Simulation summary

According to rSCAN, an isolated sheet of ZrSn2S6 has an electron affinity of 5.72 eV.